TiSnPt2Se8 [P3m1], Al substituting for Sn, 1 in 4 by GFN1-xTB (tight binding) => density of electronic states g(E) within roughly 0.4 eV on either side of the Fermi level 0.775 states/eV per atom